DFT-HSE06 predicts that Lu$_{3}$O$_{24}$SiV$_{7}$W (space group P1) has a volume of 11 Å³/atom.

DFT-r2SCAN gives a (2$\bar{1}$$\bar{1}$2)-oriented surface of CuN$_{3}$S$_{6}$Ti$_{6}$ (space group P$\bar{3}$1m) a work function of 4.9 eV.

DFT-r2SCAN gives the dilute limit of P doping in GeSi$_{7}$Ti$_{4}$ (space group I2$_{1}$2$_{1}$2$_{1}$) a heat of solution of P of -0.81 eV, a heat of solution of P at saturation of 0.28 eV, a change of volume by one atom of P of -4.3 Å³ and an excess of the heat at saturation over that from the element of 1.09 eV.

DFT-r2SCAN gives Ni$_{3}$Y$_{5}$ (space group Cmcm) a formation energy of -0.3 eV/atom.